First-principles data

r2SCAN run on BeGeN2 in Pmc21 finished: shear modulus = 159 GPa, Young's modulus = 381 GPa
r²SCAN+rVV10 run on CuNdSb₂ in P4/nmm, No. 129, spin-paired calculation finished: density = 7.90 g/cm³, states at Fermi level = 0.291 per eV per atom
r2SCAN run on GaZn₂Ba₃ in C2/c, No. 15 finished: mean energy of a set of vacancies = 1.02 eV
DD-RSH-CAM with spin-orbit coupling run on BaB₂Se₆ in Cmce, No. 64 finished: theoretical band gap = 3.20 eV
r2SCAN run on Ti₅N₄ in R3̄m, No. 166 (remark: the magnetic order is undecided) finished: magnetic moment = 0.00 μB per atom
r²SCANh run on ZnAg₁₆Ca₇Se₁₆ in C2, No. 5 finished: magnetic moment = 0.00 μB per atom
r2SCAN run on Co₂ZrY₂ in Immm, No. 71 finished: largest atomic moment = 0.80 μB, magnetisation = 0.00 T, size of the spin polarisation at Fermi level = 0.00 %, lead of parallel spins over the best other order = -9 meV per magnetic atom
r²SCAN+rVV10 run on (102) AlGaCdTe₄ surface in I4̄, No. 82 finished: surface energy = 0.53 J/m²
r2SCAN run on (115) Ni₃La₃Si₇ surface in Amm2, No. 38 (remark: on the first side of (115), N next to La, H to La and Si) finished: barrier to splitting adsorbed NH3 in r2SCAN = 0.97 eV, barrier to splitting gaseous NH3 in r2SCAN = 0.11 eV, transition-state energy for splitting NH3 in r2SCAN = 0.114 eV
r2SCAN run on (311) Tc₂VTi surface in Fm3̄m, No. 225 finished: surface energy = 3.20 J/m²
evGW0 from r²SCAN run on CdC4N2H4Cl2 in C2/m finished: least direct gap by evGW0 = 5.92 eV
r²SCAN+rVV10 run on Al₄Cu₃AgTe₈ in P1, No. 1 finished: theoretical band gap = 1.64 eV
r2SCAN run on (021) VSnO₄ surface in Cmmm, No. 65 finished: work function = 4.81 eV
HSE06 run on Bi3AsSe3 in R3m finished: theoretical least direct gap = 0.09 eV, theoretical band gap with spin-orbit coupling = 0.19 eV
r²SCAN+rVV10 run on TlKCO₃ in C2/m, No. 12 finished: volume = 17.4 Å³ per atom
r²SCAN+rVV10 run on Mo2TeSe3 in P21/m finished: formation energy = -0.63 eV per atom
r2SCAN run on Ca3PbTi4O12 in Pm finished: formation energy = -3.20 eV per atom
r²SCAN+rVV10 run on (102) Bi₂SnMg surface in I4̄2d, No. 122 finished: surface energy = 0.51 J/m²
r2SCAN run on (512̄) InZnAgTe₃ surface in Cm, No. 8 finished: surface energy = 0.29 J/m²
HSE06 run on Sr2VN3 in C2/c finished: theoretical least direct gap = 2.58 eV, theoretical band gap with spin-orbit coupling = 2.58 eV
r2SCAN run on Zn₂SrO₃ in Immm, No. 71 finished: volume = 12.3 Å³ per atom
r2SCAN run on Co₁₂Ca₂Si₇ in P6̄, No. 174 finished: formation energy = -0.35 eV per atom
r²SCAN+D4 run on 3R-Ta2CS2 in R-3m finished: volume = 16.1 Å³ per atom
r2SCAN run on TiGeO₄ in Cmmm, No. 65 finished: electronic permittivity by r2SCAN = 5.38